Simulation summary

1. interstitial H near the interfaces of the Hf₀.₅Zr₀.₅O₂/SiO₂ stack on Si(001), 0.3 Å into the amorphous SiO2 from interface 4, the lower (001) face of Si against SiO2, bonded to 1 O at charge +1, bonded to 1 Si at charge -1: HSE06 hybrid DFT (remark: one site in one model; this method missed its lab check) Fermi-contact term A_iso for Si-29, atom of highest spin density, q = 0 -134.1 MHz